Computed values

DFT (r2SCAN) gives an O atom (bonded to 1 Ga and 2 Zn; 2.70 Å from the defect) at an O vacancy (charge +2; the missing O was bonded to 1 In, 1 Ga and 1 Zn; nearest metals Zn at 2.0 Å, In at 2.3 Å, Ga at 2.5 Å, Zn at 3.1 Å and In at 3.3 Å) in a-InGaZnO4 (cooling rate 270 K/ps) (remark: such values missed their lab check; a learned potential made the glass) a ¹⁷O QCC (C_Q) of 5.69 MHz and an EFG tensor asymmetry of 0.51.